## gaseous Pt(PMe3), name: (trimethylphosphine)platinum
G0W0@ωB97X-D3(BJ)//ωB97X-D3(BJ) results
remark: not checked against measurements
binding energy of occupied level 1, counted from the highest, with levels of like energy grouped: 7.1 eV
binding energy of occupied level 2, counted from the highest, with levels of like energy grouped: 7.2 eV
binding energy of occupied level 3, counted from the highest, with levels of like energy grouped: 8.2 eV
binding energy of occupied level 4, counted from the highest, with levels of like energy grouped: 11.5 eV
binding energy of occupied level 5, counted from the highest, with levels of like energy grouped: 12.2 eV
binding energy of occupied level 6, counted from the highest, with levels of like energy grouped: 13.9 eV

## gaseous VI3, name: vanadium triiodide
G0W0@ωB97X-D3(BJ)//ωB97X-D3(BJ) results
remark: not checked against measurements
binding energy of occupied level 1, counted from the highest, with levels of like energy grouped: 9.1 eV
binding energy of occupied level 2, counted from the highest, with levels of like energy grouped: 9.6 eV
binding energy of occupied level 3, counted from the highest, with levels of like energy grouped: 10.0 eV
binding energy of occupied level 4, counted from the highest, with levels of like energy grouped: 10.2 eV
binding energy of occupied level 5, counted from the highest, with levels of like energy grouped: 10.5 eV
binding energy of occupied level 6, counted from the highest, with levels of like energy grouped: 10.6 eV

## gaseous TiI3, name: titanium triiodide
G0W0@ωB97X-D3(BJ)//ωB97X-D3(BJ) results
remark: not checked against measurements
binding energy of occupied level 1, counted from the highest, with levels of like energy grouped: 9.3 eV
binding energy of occupied level 2, counted from the highest, with levels of like energy grouped: 9.7 eV
binding energy of occupied level 3, counted from the highest, with levels of like energy grouped: 10.4 eV
binding energy of occupied level 4, counted from the highest, with levels of like energy grouped: 10.6 eV
binding energy of occupied level 5, counted from the highest, with levels of like energy grouped: 11.1 eV
binding energy of occupied level 6, counted from the highest, with levels of like energy grouped: 11.1 eV

## gaseous InH2(tBu), name: (tert-butyl)dihydridoindium
G0W0@ωB97X-D3(BJ)//ωB97X-D3(BJ) results
binding energy of occupied level 1, counted from the highest, with levels of like energy grouped: 8.7 eV

## gaseous MoOS2, name: oxodisulfidomolybdenum
G0W0@ωB97X-D3(BJ)//ωB97X-D3(BJ) results
remark: not checked against measurements
binding energy of occupied level 1, counted from the highest, with levels of like energy grouped: 9.3 eV
binding energy of occupied level 2, counted from the highest, with levels of like energy grouped: 10.1 eV
binding energy of occupied level 3, counted from the highest, with levels of like energy grouped: 10.3 eV
binding energy of occupied level 4, counted from the highest, with levels of like energy grouped: 10.9 eV
binding energy of occupied level 5, counted from the highest, with levels of like energy grouped: 11.9 eV
binding energy of occupied level 6, counted from the highest, with levels of like energy grouped: 12.0 eV

## gaseous Mo(iPr)F5, name: pentafluoro(isopropyl)molybdenum
G0W0@ωB97X-D3(BJ)//ωB97X-D3(BJ) results
remark: not checked against measurements
binding energy of occupied level 1, counted from the highest, with levels of like energy grouped: 10.8 eV
binding energy of occupied level 2, counted from the highest, with levels of like energy grouped: 13.3 eV
binding energy of occupied level 3, counted from the highest, with levels of like energy grouped: 14.1 eV
binding energy of occupied level 4, counted from the highest, with levels of like energy grouped: 14.3 eV
binding energy of occupied level 5, counted from the highest, with levels of like energy grouped: 14.5 eV
binding energy of occupied level 6, counted from the highest, with levels of like energy grouped: 14.7 eV

## gaseous MgF(NH2), name: amidofluoromagnesium
G0W0@ωB97X-D3(BJ)//ωB97X-D3(BJ) results
binding energy of occupied level 1, counted from the highest, with levels of like energy grouped: 9.3 eV

## gaseous GeH2F2, name: difluorogermane
G0W0@ωB97X-D3(BJ)//ωB97X-D3(BJ) results
binding energy of occupied level 1, counted from the highest, with levels of like energy grouped: 13.2 eV
binding energy of occupied level 2, counted from the highest, with levels of like energy grouped: 14.7 eV
binding energy of occupied level 3, counted from the highest, with levels of like energy grouped: 14.8 eV
binding energy of occupied level 4, counted from the highest, with levels of like energy grouped: 15.1 eV
binding energy of occupied level 5, counted from the highest, with levels of like energy grouped: 16.2 eV
binding energy of occupied level 6, counted from the highest, with levels of like energy grouped: 16.2 eV

## gaseous Mo(O)Me, name: methyloxomolybdenum
G0W0@ωB97X-D3(BJ)//ωB97X-D3(BJ) results
remark: not checked against measurements
binding energy of occupied level 1, counted from the highest, with levels of like energy grouped: 7.8 eV
binding energy of occupied level 2, counted from the highest, with levels of like energy grouped: 9.0 eV
binding energy of occupied level 3, counted from the highest, with levels of like energy grouped: 9.4 eV
binding energy of occupied level 4, counted from the highest, with levels of like energy grouped: 10.2 eV
binding energy of occupied level 5, counted from the highest, with levels of like energy grouped: 10.7 eV
binding energy of occupied level 6, counted from the highest, with levels of like energy grouped: 12.7 eV

## gaseous W(CO)5(OH2), name: aquapentacarbonyltungsten
G0W0@ωB97X-D3(BJ)//ωB97X-D3(BJ) results
remark: not checked against measurements
binding energy of occupied level 1, counted from the highest, with levels of like energy grouped: 7.5 eV
binding energy of occupied level 2, counted from the highest, with levels of like energy grouped: 7.9 eV
binding energy of occupied level 3, counted from the highest, with levels of like energy grouped: 13.6 eV
binding energy of occupied level 4, counted from the highest, with levels of like energy grouped: 13.8 eV
binding energy of occupied level 5, counted from the highest, with levels of like energy grouped: 14.6 eV
binding energy of occupied level 6, counted from the highest, with levels of like energy grouped: 15.4 eV

## gaseous GaMe2(NEtMe), name: (ethylmethylamido)dimethylgallium
G0W0@ωB97X-D3(BJ)//ωB97X-D3(BJ) results
binding energy of occupied level 1, counted from the highest, with levels of like energy grouped: 8.1 eV

## gaseous Ge(O)H2, name: dihydridooxogermanium
G0W0@ωB97X-D3(BJ)//ωB97X-D3(BJ) results
binding energy of occupied level 1, counted from the highest, with levels of like energy grouped: 10.4 eV
binding energy of occupied level 2, counted from the highest, with levels of like energy grouped: 11.1 eV
binding energy of occupied level 3, counted from the highest, with levels of like energy grouped: 12.4 eV
binding energy of occupied level 4, counted from the highest, with levels of like energy grouped: 14.0 eV
binding energy of occupied level 5, counted from the highest, with levels of like energy grouped: 18.4 eV